First-principles data

According to r²SCAN+rVV10, the band of the wag of SiH2 bonded to C and Ge (mixed with the rock of CH3 bonded to Si; Si-C stretch of CH3 bonded to Si; one mode per cell) at the reacting site after the step SiH3CH3(g) → SiH2CH3* + H* (at neighbouring atoms of two dimers in one row (bare Ge and bare Ge)) on clean Si(001)-2×1 (2.4 nm² cell) (remark: the product may have lower forms) has a harmonic normal-mode frequency of 667 cm^-1 and a vibrational wavenumber in the harmonic approximation with hydrogen exchanged for deuterium of 491 cm^-1.
At the rev-vdW-DF2//r²SCAN+rVV10 level, H2O2 on non-crystalline HfO2 with 6.7 F per nm² (molecular adsorption, coverage 0.84 nm⁻²) (remark: not checked against measurements; one small patch, and a learned potential made the glass; the surface is metastable, as it has a lower form; a bond of the surface opens) shows an E_ads (negative for stable adsorption) of -1.09 eV.
According to LDA, HfO2:(Ba,Mo) in the polar Pca2₁ phase, on 6.25% and 6.25% of cation sites respectively (cell relaxed to zero stress, single Hf28Ba2Mo2O64 SQS, all units switched together through Pbcm, oxygen penetrating the cation planes) (remark: not checked against measurements) has a polarization switching barrier of 124.3 meV per formula unit, an energy of the switched state relative to the initial state, with the dopant sites unchanged of 4.0 meV per formula unit and a ½ΔP on switching, c-axis component of 68.4 μC/cm².
According to r²SCAN, interstitial Rh diffusion in tantalum nitride (TaN) in P-6m2 has a QTAIM (Bader) net atomic charge of Rh at the saddle point of -0.67 e, a local magnetic moment on Rh in the transition state of 0 Bohr magnetons, a defect relaxation volume in the saddle-point configuration of 23.8 Å^3, a shortest Rh-N interatomic distance at the saddle point of 1.98 Å and a shortest Rh-Ta interatomic distance at the saddle point of 2.20 Å.
According to rev-vdW-DF2, an ordered monolayer of the phosphonic acid C11H25O3P (R-PO(OH)2 → RPO3H* + ½ H2, R = undecyl) on pristine NiAl(110) (remark: this kind of calculation missed its lab check) has a most favorable packing density by energy per molecule (3.46 or 4.33) of 4.33 molecules/nm².
According to RPBE ΔSCF on r²SCAN+rVV10 geometries, a surface Rh atom (bonded to 9 Rh, and to O of the adsorbate; 0.1 Å above the adsorbate-free surface's top heavy atom) beside reacted WOCl4 (split into Cl2OW (on Rh) and 2 × Cl (on Rh)) on bare Rh(111) (coverage 1.01 per nm²) (remark: its lab check passed, but had no case like this; other products may be lower) has a Rh 3d5/2 binding energy (referenced to the Fermi level, calibrated to one measured line) of 306.90 eV and a XPS chemical shift of Rh 3d5/2 from the substrate component of -0.32 eV.
At the PBEsol on HSE06 geometries level, an Ag-for-Si substitution in zinc-blende Si0.5Ge0.5 in F-43m (an ordered alloy, charge +1, spin 1, about Cs symmetry, nucleus: Si with 4 Ge at 2.40 Å, 5.97 Å from the atom with the most spin, mean of 4 alike) (remark: the isotropic part lacks core polarization) shows an isotropic hyperfine constant a(²⁹Si) of -4.13 MHz and a b(²⁹Si) (A∥ = a + 2b) of -1.26 MHz.
According to LAK on r²SCAN geometries, an O atom (bonded to 1 Ga and 3 Zn; 3.57 Å from the defect) at an O vacancy holding one H (charge -1; as H on metal; the missing O was bonded to 2 Ga and 1 Zn; nearest metals Ga at 1.6 Å, Zn at 2.0 Å, Ga at 2.9 Å, Zn at 3.0 Å and Zn at 3.3 Å) in amorphous GaZnO_x (Ga/Zn = 1/5) (remark: such values missed their lab check; a learned potential made the glass; metals trap two of the electrons, and in HSE06 such forms are almost never as stable as charge +1) has an oxygen-17 quadrupolar coupling C_Q of -2.66 MHz.
According to r²SCAN, NbN in Fm-3m (in shear on (111) along [-1-12], other stresses relaxed) (remark: this method missed its lab check; in r2SCAN the structure is unstable, or nearly so, even before it's strained; earlier instabilities weren't tested) has a theoretical strength in shear τ_th (first local maximum of the Cauchy stress) of 25.2 GPa and a τ_ideal/G of 0.189.
At the r²SCAN+rVV10 level, polar orthorhombic (Pca21) Hf0.5Zr0.5O2 with Ga on 12.5% of the cation sites and compensating vacancies on 3.12% of the O sites ((111) film at +2% biaxial strain, one quasi-random Hf14Zr14Ga4O62 cell, uniform polarization reversal with oxygen crossing the cation planes, through Pbcm) (remark: the polar phase is strongly distorted; includes an atom's hop to another site) shows a mean anion travel with respect to the cation sublattice of 0.889 Å and an effective charge of an anion over its travel of -2.02 e.
At the r²SCAN with HSE06 band edges level, K on Nb's site in B-Nb2O5 in C2/c (remark: such peaks were too low in GaN) shows a luminescence band maximum for radiative capture of an electron by the defect with charge -1 of 1.02 eV.
According to ωB97M-V/C-PCM//B3LYP-D4, the oxidative attack of aqueous H2O2, together with NH3, on the Ge–Si bond of the SiGe model cluster Ge(SiH3)3-SiH3 (stepwise oxidation mechanism, with 3 additional explicit waters, etchant as a preformed complex at 1 M) (remark: this method missed its lab check) has a product-complex free energy at 25 °C, referenced to the free reactants of -360.7 kJ/mol.
According to ωB97M-V/SMD//B3LYP-D4 with no outer waters and a literature proton hydration energy, [Pb(C6H4O2)(H2O)2] = [Pb(C6H4O2)(OH)]⁻ + H2O + H⁺ in water (ligand, in any protonation state: catecholate) (remark: this method missed its lab check; the method's mean absolute error on like measurements is 4.1 log units) has an acid ionization constant (pK_a) at 25 °C of 9.9 and a standard free energy of reaction (ΔG°_r, 25 °C) of 56.4 kJ/mol.
At the LDA on r²SCAN+rVV10 geometries level, a vacuum-separated ZrO2 (111) slab containing 6 cation planes and constructed from the non-centrosymmetric orthorhombic structure (space group Pca2_1) (polar axis c, with 1 × (OH⁻ added on the positive face and H⁺ added on the negative face), doped with 1 La for Zr and 1 interstitial H per 46 Å² cell, dopants in the outermost cation layer at the polarization's positive face) (remark: the same calculation in r2SCAN+rVV10 missed its lab check) shows a segregation energy relative to the film center (negative if favorable) of -2.404 eV per La.
At the r²SCAN level, an O atom (bonded to 3 In at 2.09 to 2.21 Å) (the lower in coupling of 2 such) in amorphous oxide with a metal composition of In:Ga:Zn = 10:1:1 (sample 5, generated by quenching, no defect introduced) (remark: such values missed their lab check; a learned potential made the glass) shows an oxygen-17 quadrupolar coupling C_Q of 3.21 MHz and a quadrupolar asymmetry of 0.57.
At the HSE06 on r²SCAN geometries level, an O atom (bonded to 1 In, 1 Ga and 2 Zn at 1.93 to 2.13 Å) in amorphous oxide with a metal composition of In:Ga:Zn = 2:1:3 (sample 3, generated by quenching, no defect introduced) (remark: such values missed their lab check; a learned potential made the glass) shows an oxygen-17 quadrupolar coupling C_Q of 1.90 MHz.
At the r²SCAN ΔSCF level, amorphous InGaO_x (In/Ga = 2/1) (defect-free) (remark: such values missed their lab check; a learned potential made the glass) shows a ΔΔE_B(O 1s − In 3d), atom-averaged, relative to crystalline In2O3, highest of 8 quenched samples of 0.07 eV and a spread (1 SD) of the change in the mean O 1s − In 3d core-level binding energy separation among 8 quenched structures of 0.06 eV.
According to r²SCAN with HSE06 band edges, a Mn-for-Al substitution in ordered Ga0.125Al0.875N in Cm (chemically ordered alloy, 4b position with a first shell of 4 N at a mean radius of 1.89 Å, each μ fixed at its elemental-phase value) (remark: not checked against measurements) has a defect formation enthalpy with the Fermi energy at midgap of 3.21 eV and a favored charge state for the Fermi level at the gap center of 0.00 e.
According to r²SCAN, Os in solid solution in tantalum (Ta) in Im-3m (remark: this method missed its lab check on differences between solutes) has an equilibrium vacancy-mechanism diffusion activation energy Q, measured from its lowest-energy site of 5.20 eV.
According to CCSD(T)//ωB97X-D3(BJ), the formation of the NbBr4⁺/Br⁻ ion pair in electron collisions with free NbBr5 molecules (remark: not checked against measurements) has a 0 K thermochemical limit for the reaction of 6.31 eV.
At the B3LYP-D4/C-PCM with no outer waters level, [Sn(C6H5O2)(H2O)2]+ in aqueous media (distorted seesaw, singlet, ligand bound by 1 phenolic O and 1 phenolic OH, protonated at coordinated phenolic O; ligand, in any protonation state: catecholate) shows a tin–phenolic O bond length of 2.103 Å, a bond length from Sn to the ligand's phenolic OH of 2.520 Å, a shortest bond distance between tin and an aqua ligand of 2.385 Å and a length of the longest tin–water bond of 2.426 Å.
According to r²SCAN, a K-for-Al substitution in rhodium aluminide (RhAl) in Pm-3m has a partial charge on potassium from Bader analysis of 0.51 e, a magnetic moment on the K atom of 0 Bohr magnetons, a trace of the relaxation volume tensor of 11.4 Å^3, a shortest potassium-rhodium distance of 2.72 Å and a shortest potassium-aluminum distance of 3.01 Å.
At the HSE06 level, an O atom (bonded to 1 W at 1.81 Å, 1 Ga at 1.91 Å and 1 In at 2.34 Å; bonded to the added W; 6.3 Å into the amorphous InGaZnO4 from the other interface) at W on Ga's site with added H (charge +4; 6.8 Å into the amorphous InGaZnO4 from the interface) in a stack of amorphous InGaZnO4 capped with amorphous SiO2 (remark: one small model of the interface; includes a wider rearrangement of the stack; an unsure alignment) shows a net charge on O from ground-state IAO population analysis of -0.67 e.
According to r²SCAN+rVV10, a neutral In atom on Al's site in clean AlAs(001)-c(4×4)β (1.28 nm² cell) (remark: this method missed its lab check) has a segregation energy from the ninth to the third atomic layer (negative if favorable) of -0.22 eV, a segregation energy from the ninth to the fifth atomic layer (negative if favorable) of -0.05 eV and a ΔE_seg, 9th → 7th atomic layer (< 0 if favourable) of -0.05 eV.